Computed values

Compound & Space group & Case & Method & Result \\
\hline
akimotoite (MgSiO$_{3}$) & R-3 & - & BLYP & lowest optical-branch frequency at the BZ center (negative for an imaginary mode) 260.0 cm^-1 \\
CrB-type CaSi & - & at 8 GPa & LDA & electronic density of states near the Fermi level (within about 0.2 eV) 0.457 states/eV per atom \\
RuSi2 & Fm-3m & - & AM05+SOC & electronic density of states near the Fermi level (within about 0.2 eV) 0.754 states/eV per atom; average band velocity magnitude at E$_{F}$ 5.473 10⁵ m/s \\
Hf$_{3}$SnO$_{8}$ & Immm & on the lattice of SnGe3O8 & PBEsol & mean nearest-neighbour (NN) spacing 1.926 Å; mean Hf-site bond distance (CN = 6) 1.951 Å \\